Simulation summary

Task: estimate the r²SCAN result for Mn5GeB2 (I4/mcm).
Answer: energy of formation -0.26 eV per atom

Task: estimate the r²SCAN+rVV10 result for Ba2Ga6Sn9Sb2 (2 1 0) (F-43m, #216) (remark: perhaps lowered by a distortion).
Answer: surface energy 0.73 J/m²